{"formula": "CsMg2Zn2Bi3", "sg": "R-3m", "xc": "PET-MAD-S 1.6 (machine-learned potential)", "lowest optical-branch frequency at the BZ center (negative for an imaginary mode) [cm^-1]": 30.29}
{"formula": "Al1 Au1 Mn1 Ni1", "sg": "Pmmm", "xc": "LDA", "remark": "not the ground state", "lowest optical-branch frequency at the BZ center (negative for an imaginary mode) [cm^-1]": 76.59}
{"formula": "Mo3Ir2NiSi3", "sg": "P3m1", "xc": "PBEsol", "lowest optical-branch frequency at the BZ center (negative for an imaginary mode) [cm^-1]": 49.78}
{"formula": "Mg1 Pb4 Se3 Te2", "sg": "R-3m", "xc": "GFN1-xTB (tight binding)", "lowest optical-branch frequency at the BZ center (negative for an imaginary mode) [cm^-1]": 22.60}
{"formula": "Au1 Tl1", "sg": "Pnma", "xc": "PBEsol", "lowest optical-branch frequency at the BZ center (negative for an imaginary mode) [cm^-1]": 31.10}
{"formula": "Al3 In4 P6 Sb1", "sg": "R3m", "xc": "PBEsol", "lowest optical-branch frequency at the BZ center (negative for an imaginary mode) [cm^-1]": 31.17}
{"formula": "In1 Sb1 Sn1", "sg": "F-43m", "xc": "vdW-DF-cx", "lowest optical-branch frequency at the BZ center (negative for an imaginary mode) [cm^-1]": 59.53}
{"formula": "Pb3 Se2 Te3 Zn2", "sg": "R3m", "xc": "PET-OMat-S (machine-learned potential)", "lowest optical-branch frequency at the BZ center (negative for an imaginary mode) [cm^-1]": -29.76}